First-principles data

formula, space group, system, method, result
Ga2ZnZr, P4/mmm, "neutral Zn monovacancy, supercell size: 32 atoms", PBEsol, density of states within about 0.4 eV of the Fermi level 0.273 states/eV per atom
Fe2YGe2, I4/mmm, "substitutional As on the Ge site, 10% As doping", r²SCAN, density of states within about 0.4 eV of the Fermi level 0.709 states/eV per atom; spin polarisation near the Fermi level -40.09 %; largest spin moment on one atom 2.368 μB
Nb6CN2, P312, "F substituting for N (site 2 of 2), 1 in 6", OFR2, density of states within about 0.4 eV of the Fermi level 0.411 states/eV per atom
Fe3Si (triiron silicide), Fm-3m, "substitutional Ta on the Fe site (next to 4 Fe and 4 Si), 1 of 24 replaced", r²SCAN+rVV10, density of states within about 0.4 eV of the Fermi level 0.687 states/eV per atom; spin polarisation near the Fermi level -40.01 %; net spin moment of the cell 49.49 μB; largest spin moment on one atom 2.738 μB